## Y₄Co₁₆B₃C (space group P-6m2, #187)
DFT (PBE) results
net spin moment: 0.59 μ_B/atom